{"compound": "polar orthorhombic hafnium oxide", "space_group": "Pca2₁", "system": "lanthanum-lanthanum pair (La_Hf–La_Hf), defect charge -1, electron spin 1/2, point symmetry ~C1", "method": "HSE06", "remark": "this charge is never the stable one; the defect's images may have set the spin's place; the electron may be partly the host's own", "N↑ − N↓ summed over all Hf atoms [electrons]": -0.04, "N↑ − N↓ summed over all La atoms [electrons]": 0.01, "N↑ − N↓ summed over all O atoms [electrons]": 1.03}
{"compound": "HfZrO4", "space_group": "Pc", "system": "Si on Hf's site next to interstitial O, polar orthorhombic phase, Hf and Zr in alternate (001) planes, charge -1, spin 1/2, about C1 symmetry", "method": "HSE06", "remark": "this charge is never the stable one", "N↑ − N↓ summed over all Hf atoms [electrons]": 0.00, "N↑ − N↓ summed over all O atoms [electrons]": 1.03, "N↑ − N↓ summed over all Si atoms [electrons]": 0.00, "N↑ − N↓ summed over all Zr atoms [electrons]": -0.03}